compound  symmetry  case  method  result  observed
Ti<sub>2</sub>Pt<sub>3</sub>Zn  C2/m  (100) slab, film 8.2 angstroms in thickness  SOGGA  net spin moment 0.08 Bohr magnetons per atom  -
TiRuAgAl  I-4m2  neutral Ag on the Ti site, 36-atom supercell, elemental reference states  r²SCAN+SOC  E<sub>form</sub> 0.62 eV  -
Pt<sub>2</sub>Ni<sub>3</sub>Al<sub>5</sub>  P4/mmm  (101) slab, film 5.8 angstroms in thickness  r²SCAN+rVV10  work function 4.25 eV  -
rock-salt CdO  -  -  DFT-r2SCAN  cell length a 4.706 Å  a = 4.695 Å (cubic)
Ba<sub>6</sub>ZrO<sub>8</sub>  Fm-3m  -  B3PW91  calculated electronic band gap 4.47 eV  -
cubic BaFeO<sub>3</sub>  -  Se substitutional on O, x_Se = 8.33%  DFT-PBEsol  electronic density of states near the Fermi level (within about 0.4 eV) 0.308 states/eV per atom; spin polarisation near the Fermi level -17.35 %; total magnetic moment per cell 15.68 Bohr magnetons; largest local spin magnetic moment μ<sub>spin</sub> 2.985 Bohr magnetons  -
Al<sub>3</sub>AsSb<sub>2</sub>  I-4m2  (100) slab, film 4.3 angstroms in thickness  DFT-HSE06  calculated electronic band gap 2.03 eV  -
double perovskite Ca<sub>3</sub>TeO<sub>6</sub>  -  -  DFT-HSE06  cell length a 5.568 Å; unit-cell edge length b 5.804 Å; c lattice constant 9.755 Å  -